Calculated properties

* B1 barium telluride: r2SCANh calculated bandgap energy 2.47 eV
* HfNbCu$_2$Si$_4$ in P4mm: DFT-PBEsol (remark: without LO-TO splitting) maximum zone-center phonon frequency (no LO-TO splitting) 376 cm⁻¹
* CaSn$_2$As in P4/mmm, using the CaSn$_2$Sb cell parameters: DFT-HSE06 calculated bandgap energy 0.00 eV
* HfTiMnRu in P4mm: PET-OMat-S (machine-learned potential) elastic stiffness constant C$_{44}$ 54.80 GPa, Poisson's ratio (Hill) 0.318, aggregate compressional wave velocity V$_P$ 5.125 km s⁻¹, transverse sound velocity v$_t$ of the polycrystalline aggregate 2.648 km s⁻¹, elastic-constant Debye temperature T$_D$ 356.5 K
* CaPb$_2$SnTe$_4$ in P2/m, uniaxial ε_[001] = +2.4%, ε$_⊥$ = 0: DFT-r2SCAN lowest zone-center optical phonon frequency (negative if imaginary) -37.70 cm⁻¹
* La$_2$Cu$_2$GeAl in P$\bar{6}$m2, using the La$_2$Cu$_2$GeSn cell parameters: DFT-r2SCAN average nearest-neighbor distance ⟨d$_{NN}$⟩ 2.792 Å, average distance from the Al site to its 3 nearest neighbors 2.561 Å
* SrCa$_3$Au$_4$As$_4$ in C2/m: SevenNet-l3i5 (machine-learned potential) elastic-constant Debye temperature T$_D$ 182.3 K
* GaInNAs in Pmn21: rev-vdW-DF2 (remark: without LO-TO splitting) maximum zone-center phonon frequency (no LO-TO splitting) 552 cm⁻¹